Simulation summary

Compound & Space group & System & Theory & Average outward displacement of the defect's nearest neighbors [Å] & Maximum atomic displacement in the host lattice [Å] \\
\hline
ordered W$_{0.75}$Mo$_{0.25}$S$_{0.75}$Te$_{1.25}$ & P1 & neutral S vacancy defect ($\mathrm{Vac_{S}}$) (site 3 of 3), calculated in a cell of 24 atoms & r2SCAN+rVV10 & -0.046 & 0.084 \\